Simulation summary

| formula | symmetry | system | functional | remark | result | experiment |
|---|---|---|---|---|---|---|
| trigonal InGaAlP3 | P3m1 | neutral In on the Al site (In_{Al}), 24-atom cell, chemical potentials of the pure elements | GGA-PBE | doubtful: it includes the strain energy of another functional's geometry | formation energy 0.96 eV | - |
| B20 cobalt monogermanide(001) slab | - | 7.0 Å thick | GGA-PBE | - | surface energy γ 1.27 J/m2 | - |
| Si2CGe | P3m1 | neutral Ge-on-Si antisite (site 1 of 6), 36-atom cell, from the pure elements | GGA-PBEsol | - | formation energy 0.25 eV | - |
| Sr2SeS | P4/mmm | (110) surface, 9.3 Å film | HSE06@PBE | - | calculated Eg (direct) 3.484 eV | - |
| rhombohedral magnesium metasilicate | R32 | neutral vacancy on the Mg sublattice (V_{Mg}), 40-atom supercell | GGA-PBE | - | calculated widest DOS gap near the Fermi level EF 4.514 eV; calculated energy gap between occupied and unoccupied states 0.057 eV | undoped MgSiO3 (enstatite, Pbca): band gap = 8.8 eV (300 K, normal-incidence specular reflectance) |
| tetragonal Zr2Au | I4/mmm | Ag-on-Au substitution (Ag_{Au}), on 1 of 9 sublattice sites | r²SCAN | doubtful: the average over energy may be far from the value at the Fermi level itself, and can even change the other way | density of states within about 0.4 eV of the Fermi energy 0.586 states/eV per atom | - |
| SnSi4C3Ge2 | P3m1 | - | RPBE+D3 | - | density of states within about 0.4 eV of the Fermi energy 0.131 states/eV per atom | - |
| rhombohedral K4ZnP2(11-20) slab | R-3m | 8.4 Å thick | GGA-PBEsol | - | mean nearest-neighbour (NN) spacing 2.742 Å; slab thickness between the outermost nuclei 5.644 Å; min. internuclear distance 2.192 Å | - |